{"formula": "monoclinic cobalt tin telluride CoSn3Te", "sg": "P21", "xc": "r2SCAN+rVV10", "heat of formation [eV/atom]": -0.03}
{"formula": "rhombohedral barium cerium indium sulfide Ba3CeInS6", "sg": "R-3c", "xc": "r2SCAN+rVV10", "heat of formation [eV/atom]": -2.13}